Calculated properties

Q: What does rVV10 give for C22H12S2 in P21, monoclinic (under +4.5% shear between [010] and [100]) (remark: doubtful: the cells may differ in a second way, such as a distortion that only some of them made, so their differences needn't come from the stated change)?
A: The hole mass (harmonic mean over directions) is 1.563 m_e and the energy relative to the unstrained cell is 0.796 meV/atom.